DFT results

## (100) ScZr₂Ni₂ surface [P4/mbm, no. 127], thickness t = 10.9 Å
MS0 results
work function Φ: 3.83 eV

## (100) Hf₂PdSi₂ surface [C2/m, no. 12], thickness t = 13.4 Å
GGA-PBEsol results
work function Φ: 4.23 eV

## (010) NiTi surface [Pnma, no. 62], thickness t = 8.1 Å
HSEsol results
work function Φ: 4.46 eV

## (001) Cr₃Mn₄ surface [I4/mmm, no. 139], thickness t = 9.7 Å
r²SCAN results
work function Φ: 4.16 eV

## (110) ordered MgIn₀.₇₅Ga₀.₂₅ surface [P4/mmm, no. 123], thickness t = 4.5 Å
HSE results
remark: doubtful
work function Φ: 3.84 eV

## (10-10) LuIrAl surface [P-62m, no. 189], thickness t = 17.9 Å
vdW-DF-C09 results
work function Φ: 2.96 eV

## (010) Ag₂Cu₃In surface [Cm, no. 8], thickness t = 4.6 Å
HSE results
work function Φ: 4.21 eV

## LuPo [Fm-3m], (110) surface, 10.9 Å film
r2SCAN+SOC results
work function Φ: 3.32 eV

## CaRuCuSi2 [I-4m2], (100) surface, 8.0 Å film
N12 results
work function Φ: 3.61 eV

## CrAl₃, slab model of the (0001) surface, ≈9 Å thick, Al → In substitution at the outermost Al sites
GGA-PBEsol results
work function Φ: 3.96 eV

## Rh₅Ni, slab model of the (110) surface, around 8 Å thick, {100} surface in the parent cubic setting, substitutional Co on the outermost Ni sites
HISS results
remark: doubtful
work function Φ: 4.44 eV

## Sr2CaAg3 [P-3m1], (10-10) surface, 9.3 Å film
HSE results
work function Φ: 2.72 eV

## CsRbTlBi, (010) film, about 9 Å thick (on the ordered crystal's own axes), with K for the outermost Rb
HSE results
work function Φ: 2.09 eV

## (11-20) Co₄PdNi surface [P-6m2, no. 187], thickness t = 3.8 Å
PBEsol+SOC results
work function Φ: 4.65 eV

## Hf₂Ti₂VSe₁₀, As(Se) (next to 1 Hf and 2 Ti) in a sheet, 10% As-doped
rMS-RPBEl results
remark: doubtful
work function Φ: 5.22 eV

## MoCuAl4 [P4/mmm], (101) surface, 6.7 Å film
HISS results
remark: doubtful: the cells may differ in a second way, such as a distortion that only some of them made, so their differences needn't come from the stated change
work function Φ: 4.33 eV

## Sn₃S₃Se₂Te [Cm, no. 8], freestanding sheet, 2-layer stack
rVV10 results
remark: doubtful
work function Φ: 5.86 eV

## (11-20) AgInSn surface [R3m, no. 160], thickness t = 6.7 Å
HSE results
remark: doubtful
work function Φ: 4.07 eV

## (11-20) Ru₂CoNi surface [P-6m2, no. 187], thickness t = 6.5 Å
r²SCAN results
remark: doubtful
work function Φ: 4.42 eV

## Hf₂PtAu, slab model of the (001) surface, thickness t ≈ 13 Å (ordered-cell indices), Sc substitution at the outermost Hf sites
r²SCAN results
work function Φ: 2.82 eV

## BaRh₂In₅, slab model of the (010) surface, ≈8-Å-thick layer, indices in the ordered crystal's lattice basis
MS-PBEl results
work function Φ: 3.52 eV

## (11-20) Au₄In₂Sb surface [R-3m, no. 166], thickness t = 9.0 Å
HSE12 results
work function Φ: 4.17 eV

## (110) Y₂CuO₄ surface [Cmce, no. 64], thickness t = 7.4 Å
r²SCAN results
work function Φ: 4.40 eV

## (110) RuPt₄Pd surface [P4/mmm, no. 123], thickness t = 3.9 Å
MS-B86bl results
work function Φ: 5.45 eV